Simulation summary

DFT (r2SCAN) predicts that Rh3BSn(1 0 0) surface in I4/mcm (film thickness 8.6 Å) has a density of states within about 0.2 eV of the Fermi level of 0.438 states/eV per atom.

hybrid DFT (HSE06) predicts that BaGa2Al4(1 1 0) surface in Cmmm (film thickness 8.6 Å) (remark: doubtful) has a density of states within about 0.2 eV of the Fermi level of 0.296 states/eV per atom.

hybrid DFT (HSE06) predicts that ScRuPtSn in I-4m2 has a density of states within about 0.2 eV of the Fermi level of 0.209 states/eV per atom and a mean Fermi velocity of 9.370 10⁵ m/s.

rev-vdW-DF2 gives Ba2Ca3Ag2(1 1 0) surface in C2/m (film thickness 8.4 Å) a density of states within about 0.2 eV of the Fermi level of 0.905 states/eV per atom.